First-principles data

| formula | space group | functional | result |
|---|---|---|---|
| orthorhombic Cu2 Ga3 Sc2 | Cmcm, #63 | r2SCAN | spectral position of the reflectivity minimum 400 nm; reflectivity at the dip 38 % |
| orthorhombic C2 Cu1 N3 | Cmcm, #63 | r2SCAN+rVV10 | effective mass of holes in the c direction 0.53 m0; hole effective mass along [100] 3.1 m0; b-axis hole effective mass 14 m0 |
| BaMgSnTe3 | P21/m | r2SCAN+rVV10 | modulus of rigidity 14.6 GPa; elastic modulus 35.6 GPa; transverse contraction ratio 0.22; ρ 4.99 g/cm3; B 17.4 GPa; universal anisotropy index A^U 2.5 |
| monoclinic As1 P3 | Pm, #6 | r2SCAN+rVV10 | elastic stiffness C11 53.8 GPa; elastic stiffness C12 41.4 GPa; elastic stiffness C13 1.8 GPa; elastic stiffness C22 187 GPa; elastic stiffness C23 2.6 GPa; elastic stiffness C33 45.1 GPa |